Simulation summary

PBEsol on HSE06 geometries predicts that an iron dopant on a silicon site in beta-SiC (3C polytype, charge -1, spin 5/2, about Td symmetry, nucleus: Si with 4 C at 1.85 to 1.89 Å, 3.08 Å from the atom with the most spin, mean of 12 alike) has a Voronoi atomic spin population ρ of 0.030 electrons.
r2SCAN on HSE06 geometries predicts that Lu on Hf's site next to Sc on Hf's site in monoclinic HfO2 [P21/c] (charge -1, spin 1/2, about C1 symmetry, nucleus: O with 3 Hf at 2.04 to 2.19 Å, 2.71 Å from the atom with the most spin) (remark: this charge is never the stable one) has a Voronoi atomic spin population ρ of 0.064 electrons.
DD-PBE0 on HSE06 geometries gives a tin dopant on an arsenic site in zinc-blende GaAs [No. 216] (charge 0, spin 1/2, about C1 symmetry, nucleus: Ga with 3 As at 2.45 to 2.46 Å and 1 Sn at 2.54 Å, 2.54 Å from the atom with the most spin) (remark: probably depends on the cell's size; sensitive to the k-mesh) a Voronoi atomic spin population ρ of 0.002 electrons.
PBEsol on HSE06 geometries gives a sulfur–vacancy defect pair (S_P–V_Ga) in zinc-blende GaP (charge -1, spin 1/2, about Cs symmetry, nucleus: P with 3 Ga at 2.33 to 2.37 Å, with the most spin, mean of 2 alike) a Voronoi atomic spin population ρ of 0.266 electrons.
HSE06 gives C on O's site next to C on O's site in monoclinic ZrO2 [P21/c] (charge -1, spin 1/2, on the O site with 4 Zr at a mean 2.21 Å and the O site with 3 Zr at a mean 2.09 Å, about C1 symmetry, nucleus: Zr with 6 O at 2.03 to 2.51 Å and 1 C at 2.26 Å, 2.26 Å from the atom with the most spin) (remark: this charge is never the stable one) a Voronoi atomic spin population ρ of 0.094 electrons, a s-projected spin magnetization within the atom's PAW sphere of 0.005 electrons, a l = 1 component of the spin population in the atom's PAW sphere of 0.001 electrons, a d-projected spin magnetization within the atom's PAW sphere of 0.062 electrons and a f component of the site's PAW-sphere spin magnetisation of 0.001 electrons.
r2SCAN on HSE06 geometries predicts that an aluminum–tungsten defect pair (Al_Hf–W_Hf) in hafnium zirconium oxide HfZrO4 [No. 7] (polar orthorhombic phase, Hf and Zr in alternate (001) planes, charge -2, spin 3/2, about C1 symmetry, nucleus: Zr with 7 O at 2.04 to 2.24 Å, 3.39 Å from the atom with the most spin) has a Voronoi atomic spin population ρ of 0.012 electrons.
DD-PBE0 on HSE06 geometries gives sulfur on a lattice site in diamond cubic Si [No. 227] (charge +1, spin 1/2, about Td symmetry, nucleus: Si with 4 Si at 2.35 to 2.36 Å, 4.5 Å from the atom with the most spin, mean of 6 alike) a Voronoi atomic spin population ρ of 0.000 electrons.
r2SCAN on HSE06 geometries gives C on N's site next to C on N's site in wurtzite AlN [P63mc] (charge +3, spin 1/2, about Cs symmetry, nucleus: C with 1 C at 1.34 Å and 2 Al at 2.05 to 2.24 Å, part of the defect and with the most spin) a Voronoi atomic spin population ρ of 0.331 electrons.
HSE06 predicts that a bismuth–carbon defect pair (Bi_Ge–C_Ge) in Ge-I (at the measured lattice, charge 0, spin 1/2, about C3v symmetry, nucleus: Ge with 4 Ge at 2.44 to 2.46 Å, 3.65 Å from the atom with the most spin, mean of 3 alike) has a Voronoi atomic spin population ρ of 0.013 electrons, a s-projected spin magnetization within the atom's PAW sphere of 0.002 electrons, a l = 1 component of the spin population in the atom's PAW sphere of 0.004 electrons and a d-projected spin magnetization within the atom's PAW sphere of 0.001 electrons.
DD-PBE0 on HSE06 geometries predicts that a hafnium–vacancy defect pair (Hf_La–V_O) in A-La2O3 (charge 0, spin 1/2, on the O site with 4 La at a mean 2.39 Å, about Cs symmetry, nucleus: Hf with 4 O at 2.04 to 2.19 Å, part of the defect, 3.49 Å from the atom with the most spin) (remark: this charge is never the stable one) has a Voronoi atomic spin population ρ of 0.076 electrons.
r2SCAN on HSE06 geometries predicts that a silicon–vacancy defect pair (Si_In–V_P) in ZB InP (charge +1, spin 1/2, about Cs symmetry, nucleus: In with 4 P at 2.54 to 2.61 Å, 4.03 Å from the atom with the most spin, mean of 2 alike) has a Voronoi atomic spin population ρ of 0.028 electrons.
PBEsol on HSE06 geometries gives a lanthanum–yttrium defect pair (La_Al–Y_Al) in α-Al2O3 [No. 167] (charge -1, spin 1/2, about C1 symmetry, nucleus: La with 9 O at 2.18 to 3.06 Å, part of the defect, 3.37 Å from the atom with the most spin) a Voronoi atomic spin population ρ of 0.206 electrons.
r2SCAN on HSE06 geometries predicts that a fluorine–fluorine defect pair (F_O–F_O) in hafnon (HfSiO4) (charge +1, spin 1/2, about C2 symmetry, nucleus: Si with 2 O at 1.63 Å and 2 F at 1.79 Å, with the most spin) (remark: this charge is never the stable one) has a Voronoi atomic spin population ρ of 0.562 electrons.
r2SCAN on HSE06 geometries predicts that a germanium–lithium defect pair (Ge_Si–Li_i) in alpha-quartz SiO2 (charge 0, spin 1/2, about C1 symmetry, nucleus: Si with 4 O at 1.61 to 1.63 Å, 3.3 Å from the atom with the most spin) (remark: this charge is never the stable one) has a Voronoi atomic spin population ρ of 0.002 electrons.
DD-PBE0 on HSE06 geometries gives a fluorine–gallium defect pair (F_O–Ga_Sn) in tetragonal rutile SnO2 (charge +1, spin 1/2, about Cs symmetry, nucleus: Sn with 6 O at 2.02 to 2.21 Å, 2.21 Å from the atom with the most spin) a Voronoi atomic spin population ρ of -0.006 electrons.
r2SCAN on HSE06 geometries gives platinum on a lattice site in diamond (C) (charge +1, spin 1/2, about C3v symmetry, nucleus: C with 4 C at 1.49 to 1.56 Å, 4.35 Å from the atom with the most spin, mean of 3 alike) a Voronoi atomic spin population ρ of 0.017 electrons.
PBEsol on HSE06 geometries predicts that a technetium dopant on a zinc site in wurtzite ZnO (charge +3, spin 1, about C3v symmetry, nucleus: Tc with 5 O at 1.83 to 2.11 Å, part of the defect and with the most spin) has a Voronoi atomic spin population ρ of 1.381 electrons.